Formula	Symmetry	System	Functional	Remark	Result
orthorhombic O7 V1 Y3	C2221	neutral yttrium-site vacancy (6-fold site), 44-site supercell, all Δμ = 0 relative to the elemental phases	WC	doubtful: it includes the strain energy of another functional's geometry	ΔE_f 13.78 eV
monoclinic H2 I4 La1 Sc1	C2/m	-	rVV10	-	directional harmonic mean hole mass ⟨1/m_h*⟩⁻¹ 2.150 m₀; LaHI2–ScHI2 mixing energy (P63/mmc endmembers as reference) 27.70 meV atom⁻¹
monoclinic Ag1 Cl6 In1 Rb1	C2	-	DFT-LDA	-	mean density of states in a window of roughly ±0.2 eV centred on E_F 0.604 states/eV per atom
Si3Ge2Sn	I-4m2	-	r²SCAN+SOC	doubtful: it includes the strain energy of another functional's geometry	heat of formation 0.07 eV/atom